Calculated properties

monoclinic ZrO2 (P21/c), Mo on Zr's site, charge -1, spin 3/2, about C1 symmetry, nucleus: O with 3 Zr at 2.14 to 2.25 Å and 1 Mo at 2.16 Å, 2.16 Å from the atom with the most spin; DD-PBE0 on HSE06 geometries; isotropic part of the ¹⁷O hyperfine tensor 1.33 MHz; electron–nuclear dipolar coupling constant T for ¹⁷O (A∥ = A<sub>iso</sub> + 2T) 1.07 MHz; ¹⁷O C<sub>Q</sub> -1.57 MHz; atomic spin population (Voronoi partitioning) 0.059 electrons
HfZrO<sub>4</sub> (HZO) (Pc), Sb<sub>Hf</sub> center, polar orthorhombic phase, Hf and Zr in alternate (001) planes, charge 0, spin 1/2, about C1 symmetry, nucleus: O with 1 Sb at 2.04 Å, 1 Hf at 2.13 Å and 1 Zr at 2.17 Å, 2.04 Å from the atom with the most spin; DD-PBE0 on HSE06 geometries (remark: this charge is never the stable one); isotropic part of the ¹⁷O hyperfine tensor -84.6 MHz; electron–nuclear dipolar coupling constant T for ¹⁷O (A∥ = A<sub>iso</sub> + 2T) -21.4 MHz; ¹⁷O C<sub>Q</sub> -4.45 MHz; atomic spin population (Voronoi partitioning) 0.128 electrons